At the LDA level, monoclinic ordered Mg₂TiSi₀.₅Ge₀.₅N₄ (space group #6) (remark: doubtful: it includes the strain energy of another functional's geometry) shows a mixing enthalpy with respect to Pmn21 Mg₂TiSiN₄ and Pmn21 Mg₂TiGeN₄ of 2.001 meV per atom.